Simulation summary

According to r²SCAN, Ba2GaSe3 in P2_1/m, #11 has a ρ_calc of 4.47 g/cm3, a decomposition energy (negative if stable) of 18 meV/atom and an energy of cohesion of 4.22 eV per atom.